thermal ALD of ScSi on Sc/Si-terminated ScSi(010) (axes c < a < b) from ScI₃, then Si₂Cl₆, then H₂ (doses: 10 Pa for 2 s then 100 Pa for 10 s then 100 Pa for 10 s, with 5 s purges) was studied in a mean-field microkinetic model on rev-vdW-DF2 (worse than guessing on published processes) (remark: this model missed its lab check; the model has no silicide that is richer in Si; some by-products' volatility is assumed; no growth of ScSi; that may be false, as this functional puts deposition too far uphill), where its net Sc growth per cycle (400 °C) equals 0.00 atoms/nm².